Simulation summary

At the HSE06 (partly with r2SCAN force constants) + T-matrix and Boltzmann transport level, Ge incorporated on the C sublattice in 4H-SiC (4H polytype, hexagonal (h) C site, neutral, 1e20 defects/cm³, averaged over directions) (remark: the same calculation in r2SCAN missed its lab check) shows a κ_L (300 K, boundary MFP 20 nm) of 25.1 W/(m K), a κ_L (300 K, boundary MFP 100 nm) of 52.7 W/(m K) and a κ_L (300 K, boundary MFP 1000 nm) of 90.9 W/(m K).
According to HSE06 (partly with r2SCAN force constants) + T-matrix and Boltzmann transport, As incorporated on the Ga sublattice in α-Ga2O3 (space group R-3c) (charge +2, no free-carrier scattering, 1e20 defects/cm³, averaged over directions) (remark: the same calculation in r2SCAN missed its lab check on dopants that give free carriers) has a κ_L (300 K, defect mass perturbation only) of 14.7 W/(m K).
According to HSE06 (partly with r2SCAN force constants) + T-matrix and Boltzmann transport, Bi on Mg's site in MgO (space group Fm-3m) (charge +1, no free-carrier scattering, 1e20 defects/cm³) (remark: the same calculation in r2SCAN missed its lab check on dopants that give free carriers; the defect's scattering is probably a little low) has a κ_L (300 K, boundary MFP 20 nm) of 15.0 W/(m K), a κ_L (300 K, boundary MFP 100 nm) of 21.5 W/(m K) and a κ_L (300 K, boundary MFP 1000 nm) of 26.7 W/(m K).
At the PBEsol (partly with r2SCAN force constants) + T-matrix and Boltzmann transport level, Gd on Al's site in wurtzite AlN (space group P63mc) (neutral, 1e20 defects/cm³) (remark: the same calculation in r2SCAN missed its lab check) shows a phonon thermal conductivity normal to the c-axis at 300 K of 103 W/(m K) and a lattice contribution to the thermal conductivity in the c direction at 300 K of 107 W/(m K).
According to HSE06 (partly with r2SCAN force constants) + T-matrix and Boltzmann transport, a substitutional Fe dopant in C (space group Fd-3m) (neutral) (remark: the same calculation in r2SCAN missed its lab check; from a small supercell, whose images affect the defect strongly) has a κ_lat(300 K) at a defect concentration of 1×10¹⁷ cm⁻³ of 2590 W/(m K), a phononic thermal conductivity at 300 K with 1 × 10¹⁸ defects per cubic centimeter of 2420 W/(m K), a lattice thermal conductivity at 300 K for a defect concentration of 1 × 10¹⁹ cm⁻³ of 1720 W/(m K) and a lattice heat conductivity for 1 × 10²⁰ defects per cubic centimetre at 300 K of 691 W/(m K).
According to PBEsol (partly with r2SCAN force constants) + T-matrix and Boltzmann transport, Co on Si's site in diamond cubic Si (space group Fd-3m) (neutral, 1 unpaired electron) (remark: the same calculation in r2SCAN missed its lab check; leaves out scattering by the defect's spin or reorientation; rough, as it's largely extrapolated to long waves; rough, as its electronic state depends on the k-points) has a lattice thermal conductivity at 300 K for a defect concentration of 1 × 10²¹ cm⁻³ of 11.5 W/(m K).
At the HSE06 (partly with r2SCAN force constants) + T-matrix and Boltzmann transport level, the As interstitial in cubic BN (charge -1, no free-carrier scattering) (remark: the same calculation in r2SCAN missed its lab check on dopants that give free carriers; the defect's scattering is probably a little low; from a small supercell, whose images affect the defect strongly) shows a κ_lat(300 K) at a defect concentration of 1×10¹⁷ cm⁻³ of 898 W/(m K), a phononic thermal conductivity at 300 K with 1 × 10¹⁸ defects per cubic centimeter of 843 W/(m K), a lattice thermal conductivity at 300 K for a defect concentration of 1 × 10¹⁹ cm⁻³ of 616 W/(m K) and a lattice heat conductivity for 1 × 10²⁰ defects per cubic centimetre at 300 K of 268 W/(m K).
At the PBEsol (partly with r2SCAN force constants) + T-matrix and Boltzmann transport level, Be on Si's site in zinc-blende GeSi (space group F-43m) (ordered model, charge -2, no free-carrier scattering) (remark: the same calculation in r2SCAN missed its lab check on dopants that give free carriers; the change in the bonds probably reaches beyond the atoms calculated; the real, disordered material conducts heat much less well) shows a κ_lat(300 K) at a defect concentration of 1×10¹⁷ cm⁻³ of 109 W/(m K), a phononic thermal conductivity at 300 K with 1 × 10¹⁸ defects per cubic centimeter of 108 W/(m K), a lattice thermal conductivity at 300 K for a defect concentration of 1 × 10¹⁹ cm⁻³ of 105 W/(m K), a lattice heat conductivity for 1 × 10²⁰ defects per cubic centimetre at 300 K of 83.1 W/(m K) and a lattice thermal conductivity at 300 K for a defect concentration of 1 × 10²¹ cm⁻³ of 38.2 W/(m K).
According to r2SCAN + T-matrix and Boltzmann transport, B incorporated on the Al sublattice in zinc-blende AlP (space group F-43m) (neutral, 1e20 defects/cm³) (remark: this method missed its lab check) has a κ_L (300 K, defect mass perturbation only) of 90.8 W/(m K) and a lattice thermal conductivity at 300 K with defect scattering from force-constant changes only of 74.9 W/(m K).
According to r2SCAN + T-matrix and Boltzmann transport, Sn incorporated on the Zn sublattice in B4 ZnO (charge +2, no free-carrier scattering, 1e20 defects/cm³, averaged over directions) (remark: this method missed its lab check on dopants that give free carriers; the defect's scattering is probably a little low; the change in the bonds probably reaches beyond the atoms calculated) has a lattice thermal conductivity at 300 K with defect scattering from force-constant changes only of 36.2 W/(m K).
According to PBEsol (partly with r2SCAN force constants) + T-matrix and Boltzmann transport, Ti incorporated on the In sublattice in zinc-blende InP (space group F-43m) (charge +1, no free-carrier scattering, 1e20 defects/cm³) (remark: the same calculation in r2SCAN missed its lab check on dopants that give free carriers; the defect's scattering is probably a little low) has a lattice thermal conductivity at 300 K with defect scattering from force-constant changes only of 24.9 W/(m K).
At the HSE06 (partly with r2SCAN force constants) + T-matrix and Boltzmann transport level, the Na interstitial in zinc-blende GaAs (charge +1, no free-carrier scattering, 1e20 defects/cm³) (remark: the same calculation in r2SCAN missed its lab check on dopants that give free carriers; the defect's scattering is probably a little low) shows a lattice thermal conductivity κ_L at 300 K with the defect modeled as a massless force-constant perturbation of 34.5 W/(m K).
According to r2SCAN + T-matrix and Boltzmann transport, As on O's site in monoclinic HfO2 (space group P21/c) (threefold O site, charge -1, As relaxed off the site, no free-carrier scattering, 1e20 defects/cm³, averaged over directions) (remark: this method missed its lab check on dopants that give free carriers; the host's anharmonic force constants fit less well than usual) has a κ_L (300 K, defect mass perturbation only) of 12.5 W/(m K).
At the PBEsol (partly with r2SCAN force constants) + T-matrix and Boltzmann transport level, vanadium incorporated on the Si sublattice in beta-Si3N4 (charge -1, 2 unpaired electrons, no free-carrier scattering, 1e20 defects/cm³, averaged over directions) (remark: the same calculation in r2SCAN missed its lab check on dopants that give free carriers; leaves out scattering by the defect's spin or reorientation; this method makes the pure crystal's conductivity far too high) shows a κ_L (300 K, defect mass perturbation only) of 132 W/(m K).
According to HSE06 (partly with r2SCAN force constants) + T-matrix and Boltzmann transport, Na on Sn's site in rutile SnO2 (space group P42/mnm) (charge -3, no free-carrier scattering, averaged over directions) (remark: the same calculation in r2SCAN missed its lab check on dopants that give free carriers; the defect's scattering is probably a little low; the change in the bonds probably reaches beyond the atoms calculated) has a κ_lat(300 K) at a defect concentration of 1×10¹⁷ cm⁻³ of 47.7 W/(m K), a phononic thermal conductivity at 300 K with 1 × 10¹⁸ defects per cubic centimeter of 47.4 W/(m K), a lattice thermal conductivity at 300 K for a defect concentration of 1 × 10¹⁹ cm⁻³ of 45.2 W/(m K), a lattice heat conductivity for 1 × 10²⁰ defects per cubic centimetre at 300 K of 33.4 W/(m K) and a lattice thermal conductivity at 300 K for a defect concentration of 1 × 10²¹ cm⁻³ of 15.0 W/(m K).
According to r2SCAN + T-matrix and Boltzmann transport, Hf on B's site in cubic BAs (space group F-43m) (charge +1, Hf relaxed off the site, no free-carrier scattering, 1e20 defects/cm³) (remark: this method missed its lab check on dopants that give free carriers) has a κ_L (300 K, boundary MFP 20 nm) of 14.8 W/(m K), a κ_L (300 K, boundary MFP 100 nm) of 29.6 W/(m K) and a κ_L (300 K, boundary MFP 1000 nm) of 43.8 W/(m K).